Calculated properties

V_O + S near the interface of a-SiO2 on a-InGaZnO4, d_int = 3.3 Å (in a-InGaZnO4, from interface #1) by DFT-HSE06 (remark: one site in one model; includes a wider rearrangement of the stack; a lower structure may be missing; not checked against measurements) → binding energy with respect to atomic S (positive = exothermic binding), q = +2 → +2 1.48 eV, dissociation energy for release of a free S atom, EF = E_CBM of a-InGaZnO4 2.82 eV